Computed values

formula; space group; theory; result
alpha-GeTe; R3m; vdW-DF-cx; "elastic constant C33 51.3 GPa; elastic constant C44 40.1 GPa; elastic constant C66 42.3 GPa"
Na; Im-3m; revTPSS; elastic constant C33 8.5 GPa